First-principles data

Calculations on the (100) face of MgNiSi2 (space group P21/m) (NSP calculation) with r²SCAN yield a work function φ of 4.03 eV.
Calculations on CsKGeS2 (space group C2/m) with r2SCAN+rVV10 yield a cell volume per atom of 33.5 A^3/atom.
Calculations on the (231) face of PtZn4 (space group I4/m) with r²SCAN yield a work function φ of 4.41 eV.
Calculations on the (011) surface of Y3Ag4Al4 (space group Immm) with r²SCAN yield a work function φ of 3.39 eV.
With r²SCAN, we obtain for Fe5Ga3 (space group Cmmm) a lowest formation energy of an AB + BA antisite defect pair of 0.42 eV.
With r2SCANh, we obtain for Be8Cd8Ge16AsP31 (space group P1) a calculated energy gap of 1.74 eV.
Calculations on Mg7Ge(CO3)8 (space group R-3) (NSP calculation) with r2SCAN+U yield a cell volume per atom of 9.6 A^3/atom.
Calculations on MgRhBi2 (space group P-3m1) with r²SCAN yield a ΔHf of -0.28 eV atom⁻¹.
Calculations on TlLaZrO4 (space group P4/nmm) with G₀W₀@r2SCAN yield a bandgap calculated with G0W0 of 3.45 eV.
With r²SCAN, we obtain for W3P (space group I-42m) a magnetic moment of 0.00 μ_B/atom.
With r2SCAN+rVV10, we obtain for the (100) face of Ag3In2(PO4)3 (space group C2/c) a semilocal EA of 4.54 eV and a depth of the valence band maximum below the vacuum level in semilocal DFT of 6.29 eV.
Calculations on the (211) face of Sc6Ru7Al16 (space group Fm-3m) with r2SCAN+rVV10 yield a specific surface energy of 2.11 J m⁻².
Calculations on MnTi3Se8 (space group R-3m) with r2SCAN+rVV10 yield a volumetric mass density of 5.13 g/cc, a decomposition energy ΔEd (compound minus competing phases) of 26 meV/atom, a cohesive energy of 4.44 eV atom⁻¹ and a DOS at the Fermi level of 0.18 per eV per atom.
With DD-r2SCANH with spin-orbit coupling, we obtain for Ga4GeSb2Te (space group I-42m) a calculated energy gap of 0.66 eV.
With r²SCAN, we obtain for the (010) face of M'-fergusonite holmium tantalate (remark: on (010), nearest to Ho and O) a ΔE‡_diss(H2*, r²SCAN) of 1.53 eV, a dissociative adsorption barrier of gas-phase H2 (r2SCAN) of 1.41 eV and an energy of the H2 dissociation transition state with the r2SCAN functional of 1.41 eV.
As measured, Hf2Be17 (R-3m) has a density of 4.78 g/cm³ (rhombohedral, X-ray density). Calculations on Hf2Be17 (space group R-3m) with r²SCAN yield a volumetric mass density of 4.83 g/cc, a decomposition energy ΔEd (compound minus competing phases) of -35 meV/atom, a cohesive energy of 4.31 eV atom⁻¹ and a DOS at the Fermi level of 0.16 per eV per atom.
Calculations on Ta3MnPt12 (space group Im-3m) with r²SCAN yield a modulus of elasticity in shear of 112 GPa and an elastic modulus (E) of 296 GPa.
With r2SCAN+rVV10, we obtain for BaScO3 (space group Pm-3m) a magnetic moment of 0.20 μ_B/atom.
Calculations on Y2Zn3 (space group Immm) with r2SCAN+rVV10 yield a volumetric mass density of 5.98 g/cc, a decomposition energy ΔEd (compound minus competing phases) of 76 meV/atom, a cohesive energy of 3.10 eV atom⁻¹ and a DOS at the Fermi level of 0.78 per eV per atom.
With r²SCAN, we obtain for the (201) surface of LaIrSi (space group P213) a work function φ of 3.50 eV.
Calculations on the (11-20) face of CaLaIn (space group P63/mmc) with r²SCAN yield a specific surface energy of 0.91 J m⁻².
Calculations on SrCaAl4O8 (space group Imm2) with r²SCAN yield a volumetric mass density of 3.40 g/cc, a decomposition energy ΔEd (compound minus competing phases) of 7 meV/atom and a cohesive energy of 6.24 eV atom⁻¹.
With r²SCAN, we obtain for interstitial C in Gd2WO6 (space group P212121) an E_bind (single C interstitial) of -4.01 eV, a V(host + one C atom) − V(host) of 12.5 Å3 and a ΔM_tot of the cell on adding one C atom of 0.00 Bohr magnetons.
With r²SCAN, we obtain for antiperovskite La3AlN an E_surf for the lowest-energy termination of the most easily formed face of 0.78 J m⁻² and a Φ (lowest-energy face, lowest-energy termination) of 2.71 eV.